Simulation summary

We ran PET-OMAD-S (machine-learned potential) on AlGaO3 (space group No. 148) (under uniaxial strain of +2.4% in the [0001] direction) and found that its E_strained − E_unstrained is 5.232 meV/atom and its uniaxial stress σ (positive in tension) is 7.609 GPa.
We ran MACE-MPA-0 (machine-learned potential) on ordered Li3OCl0.5Br0.5 (space group No. 123) (under uniaxial strain of +1.2% in the [001] direction) and found that its E_strained − E_unstrained is 0.417 meV/atom and its uniaxial stress σ (positive in tension) is 0.882 GPa.
We ran PET-OMat-S (machine-learned potential) on a sheet of GeSe (-1.5% biaxial strain in its plane) (remark: doubtful: it relaxed to a cell whose proportions differ from the given one's by over 8%) and found that its E_strained − E_unstrained is 3.141 meV/atom and its avg. in-plane σ_2D (tension > 0) is -0.825 N/m.
When 2H-molybdenum ditelluride (space group No. 194) ((0001) plane strained biaxially by -0.75%) is calculated with optB88-vdW, the E_strained − E_unstrained is 1.423 meV/atom and the average of the two in-plane principal stresses (tension taken as positive) is -1.086 GPa.
When calcite LuBO3 (space group R-3c) (+2% biaxial strain in the (0001) plane) is calculated with CHGNet 0.3.0 (machine-learned potential), the E_strained − E_unstrained is 6.924 meV/atom and the average of the two in-plane principal stresses (tension taken as positive) is 4.970 GPa.
We ran SevenNet-0 (machine-learned potential) on AlPrSn (space group No. 109) ((001) plane strained biaxially by -1.5%) and found that its E_strained − E_unstrained is 2.391 meV/atom and its average of the two in-plane principal stresses (tension taken as positive) is -1.002 GPa.
We ran PET-MAD-S 1.6+D3(BJ) (machine-learned potential) on a sheet of ZrS2 (+1% uniaxial strain along a shortest lattice vector) and found that its E_strained − E_unstrained is 0.875 meV/atom and its 2D uniaxial stress σ (positive in tension) is 0.721 N/m.
We ran MACE-MPA-0 (machine-learned potential) on F6K2MnNa (space group No. 139) ((001) plane strained biaxially by +2.4%, remaining dimensions unchanged) and found that its E_strained − E_unstrained is 4.919 meV/atom and its average of the two in-plane principal stresses (tension taken as positive) is 1.952 GPa.
We ran rigid-ion Morse (force field) on ordered Ge0.75Si0.25O2 (space group No. 148) ((10-10) plane strained biaxially by -1%) and found that its E_strained − E_unstrained is 2.671 meV/atom and its average of the two in-plane principal stresses (tension taken as positive) is -5.088 GPa.
When a 2D sheet of Br2GeLa2 (biaxially strained in plane by +2.4%) is calculated with GGA-PBEsol, the E_strained − E_unstrained is 8.322 meV/atom and the avg. in-plane σ_2D (tension > 0) is 1.673 N/m.
We ran CHGNet 0.3.0+D3(BJ) (machine-learned potential) on a 2D sheet of ordered Hf0.5Zr0.5Se2 (uniaxial ε = +1.5% along the shortest lattice translation) and found that its E_strained − E_unstrained is 0.670 meV/atom and its 2D uniaxial stress σ (positive in tension) is 0.346 N/m.
When ordered CuIn0.5Ga0.5O2 (space group No. 164) ((0001) plane strained biaxially by -2.4%) is calculated with PBE+D4, the E_strained − E_unstrained is 10.69 meV/atom and the average of the two in-plane principal stresses (tension taken as positive) is -5.596 GPa.
We ran Stillinger-Weber (force field) on a 2D sheet of ordered W0.75Mo0.25S1.75Te0.25 (biaxially strained in plane by -2.4%) and found that its E_strained − E_unstrained is 15.51 meV/atom and its avg. in-plane σ_2D (tension > 0) is -3.752 N/m.
We ran MACE-MPA-0 (machine-learned potential) on ordered PtNiGe0.5Si1.5 (space group No. 6) ((100) plane strained biaxially by +1%) and found that its E_strained − E_unstrained is 1.755 meV/atom and its average of the two in-plane principal stresses (tension taken as positive) is 1.958 GPa.
We ran Tersoff (force field) on ordered Ge0.25Si0.75 (space group No. 31) ((001) plane strained biaxially by +1.5%, remaining dimensions unchanged) and found that its E_strained − E_unstrained is 5.819 meV/atom and its average of the two in-plane principal stresses (tension taken as positive) is 2.928 GPa.
When ordered Ta0.5Nb0.5AsP (space group No. 8) (under uniaxial strain of +2% in the [001] direction) is calculated with SevenNet-0 (machine-learned potential), the E_strained − E_unstrained is 2.053 meV/atom and the uniaxial stress σ (positive in tension) is 2.024 GPa.
When a sheet of HfSn2SSe5 (-0.5% uniaxial strain along a shortest lattice vector) is calculated with PET-OMat-S (machine-learned potential), the E_strained − E_unstrained is 0.183 meV/atom and the 2D uniaxial stress σ (positive in tension) is -0.281 N/m.
We ran r²SCAN on HfSiSe (space group P4/nmm) (+1% biaxial strain in the (001) plane) (remark: doubtful) and found that its E_strained − E_unstrained is 2.321 meV/atom.
We ran PET-OMat-S (machine-learned potential) on Ta2MoCo9 (space group R-3m) (-0.8% uniaxial strain along [0001]) and found that its E_strained − E_unstrained is 0.851 meV/atom and its uniaxial stress σ (positive in tension) is -2.934 GPa.
We ran GGA-PBEsol on NaCsGeCl6 (space group F-43m) (+1.6% biaxial strain in the (110) plane) and found that its E_strained − E_unstrained is 0.539 meV/atom and its average of the two in-plane principal stresses (tension taken as positive) is 0.416 GPa.
We ran GGA-PBEsol on GaSb3SeTe5 (space group No. 44) (under uniaxial strain of -1% in the [010] direction) and found that its E_strained − E_unstrained is 1.363 meV/atom and its uniaxial stress σ (positive in tension) is -1.433 GPa.
When a 2D sheet of Se6SnTiZr (biaxially strained in plane by +2.4%) is calculated with MACE-MPA-0 (machine-learned potential), the E_strained − E_unstrained is 9.365 meV/atom and the avg. in-plane σ_2D (tension > 0) is 1.419 N/m.
We ran GGA-PBEsol on a 2D sheet of GeSb2SeTe3 (uniaxial ε = +1% along the shortest lattice translation) and found that its E_strained − E_unstrained is 0.467 meV/atom and its 2D uniaxial stress σ (positive in tension) is 0.883 N/m.
When Sb2S3 (space group C2/m) (-3% biaxial strain in the (001) plane) is calculated with r²SCAN+D3(BJ), the E_strained − E_unstrained is 9.383 meV/atom and the average of the two in-plane principal stresses (tension taken as positive) is -1.878 GPa.
When ordered MgSn0.5Si0.5N2 (space group No. 82) (under uniaxial strain of +0.75% in the [100] direction) is calculated with LDA, the E_strained − E_unstrained is 0.271 meV/atom and the uniaxial stress σ (positive in tension) is 1.048 GPa.
When ordered Sn0.2Ge0.8Te (space group No. 8) ((001) plane strained biaxially by +1.2%) is calculated with GGA-PBE, the E_strained − E_unstrained is 1.922 meV/atom and the average of the two in-plane principal stresses (tension taken as positive) is 0.902 GPa.
When AuScSi (space group No. 187) ((0001) plane strained biaxially by -1%) is calculated with GGA-PBEsol, the E_strained − E_unstrained is 3.522 meV/atom and the average of the two in-plane principal stresses (tension taken as positive) is -3.265 GPa.
We ran GGA-PBE on ordered In0.5Al0.5Sb (space group No. 160) (shear strain of +2.25% between the [11-20] and [0001] directions) and found that its E_strained − E_unstrained is 1.108 meV/atom and its shearing stress is 0.471 GPa.
We ran EAM (force field) on Co2Fe2Ni3Pd (space group No. 25) (shear strain of +4.5% between the [100] and [010] directions) and found that its E_strained − E_unstrained is 7.055 meV/atom and its shearing stress is 4.289 GPa.
We ran PET-MAD-S 1.6 (machine-learned potential) on rock-salt lead selenide (space group No. 225) (under uniaxial strain of +0.8% in the [110] direction) and found that its E_strained − E_unstrained is 0.268 meV/atom and its uniaxial stress σ (positive in tension) is 0.345 GPa.
When WPdSi (space group Pnma) (+1% biaxial strain in the (001) plane) is calculated with PET-MAD-S 1.6 (machine-learned potential) (remark: doubtful: it relaxed to a cell whose proportions differ from the given one's by over 8%), the E_strained − E_unstrained is 2.106 meV/atom and the average of the two in-plane principal stresses (tension taken as positive) is 2.303 GPa.
When ordered Si0.5Sn0.5 (space group No. 51) (under uniaxial strain of -1% in the [010] direction) is calculated with GGA-PBE, the E_strained − E_unstrained is 0.900 meV/atom and the uniaxial stress σ (positive in tension) is -0.960 GPa.